r2SCAN meta-GGA predicts that Na$_3$CuTa$_4$O$_{12}$ [P$\bar{4}$m2] has an energy of formation of -2.7 eV per atom.
r2SCAN+rVV10 gives SrO (100) covered by In (001) (remark: this method failed a lab check: work of separation) a work of separation of 0.632 J/m².
r2SCAN meta-GGA gives PdSn$_5$O$_{12}$ [P2/m] a bulk modulus of 206 GPa.
r2SCAN+rVV10 with HSE06 band edges predicts that Ta$_3$S$_2$ (010)/BaSiN$_2$ (010) (remark: this method failed a lab check: a barrier's change between two metals on one substrate) has an electron barrier of 3.71 eV and a hole barrier of 0.432 eV.
r2SCAN meta-GGA gives Al on a-SiO$_2$ (remark: a learned potential made the glass) an effective work function of 3.90 eV, a work function of the parted electrode of 4.12 eV and a unrelaxed work of separation of 0.913 J/m².
r2SCAN+rVV10 with HSE06 band edges predicts that P63mc AlN(11-20) on F-43m BN(110) has a valence offset (film less substrate) of -0.158 eV and a conduction offset (film less substrate) of -0.306 eV.
r2SCAN meta-GGA predicts that CsScHf3Zr8N16 [R3m] has a density of 5.77 g/cm³, an energy above competing phases of 50 meV/atom and a cohesive energy of 6.76 eV/atom.
r2SCAN+rVV10 with HSE06 band edges gives the MgSiN$_2$ (010)/rhombohedral Ga$_2$O$_3$ (01$\bar{1}$2) interface a valence offset (film less substrate) of 0.895 eV and a conduction offset (film less substrate) of 1.85 eV.
r2SCAN+rVV10 gives B (01$\bar{1}$2) covered by BeSiN$_2$ (010) a work of separation of 4.47 J/m², a shortest distance across of 1.59 Å and an interface dipole of -1.22 eV.
r2SCAN+rVV10 with HSE06 band edges gives FeAl$_6$ (001)/ZnSiN$_2$ (100) (remark: this method failed a lab check: a barrier's change between two metals on one substrate) an electron barrier of 2.30 eV and a hole barrier of 2.58 eV.
r2SCAN+rVV10 predicts that the Pt(110)/Tl2PtCl6(110) interface has a shortest distance across of 2.30 Å and an interface dipole of -0.358 eV.
a dielectric-dependent hybrid + SOC predicts that CaSnO3/BiAlO3 on LSAT(001) (remark: this method failed a lab check: barrier for electrons) has an electron barrier from the first layer into the second of -1.19 eV.
r2SCAN+rVV10 with HSE06 band edges predicts that P42/mnm MgH2(100) on Pm-3m BaSnO3(100) has a valence offset (film less substrate) of 0.582 eV and a conduction offset (film less substrate) of 2.88 eV.
r2SCAN+rVV10 with HSE06 band edges predicts that the ZnGeAs$_2$ (110)/NaInS$_2$ (10$\bar{1}$4) interface has a valence offset (film less substrate) of 2.14 eV and a conduction offset (film less substrate) of 0.360 eV.
r2SCAN+rVV10 gives hexagonal GaN (10$\bar{1}$0) covered by Ti (10$\bar{1}$0) a shortest distance across of 1.93 Å and an interface dipole of -0.237 eV.
r2SCAN+rVV10 with HSE06 band edges gives ScSi (001)/AlN (10$\bar{1}$0) (remark: this method failed a lab check: a barrier's change between two metals on one substrate) an electron barrier of 2.12 eV and a hole barrier of 3.53 eV.